Simulation summary

r2SCAN ΔSCF on r2SCAN+rVV10 geometries run on hydroxylated monoclinic HfO2(-111), with 2.3 terminal OH and 2.3 bridging OH per nm², surface Hf atom (bonded to 6 O and H; 1.7 Å below the adsorbate-free surface's top heavy atom; one of 2 alike) beside intact adsorbed SiH2(NMe2)2, coverage 0.76 per nm² (remark: its lab check passed, but had no case like this; its calibration, in a metal, may not carry over; a bond of the surface opens; less sure for a transition metal in a compound) finished: core-level Hf 4f7/2 binding energy (from the vacuum level of the adsorbate-free surface, calibrated to one measured line) = 21.31 eV